| Crystal | Symmetry | Functional | Remark | Result |
|---|---|---|---|---|
| RuCo | Pm3̄m | MACE-MPA-0 (machine-learned potential) | - | V/N 12.5 Å³ per atom |
| BaCdSb₂ | I4/mmm | SCAN | doubtful: it includes the strain energy of another functional's geometry | formation enthalpy -0.71 eV atom⁻¹ |
| IrMoO₅ | Amm2 | PET-OMat-S (machine-learned potential) | - | V/N 13.4 Å³ per atom |
| MgCd₂S₃ | P6₃mc | DFT (r2SCAN) | - | V/N 24.5 Å³ per atom |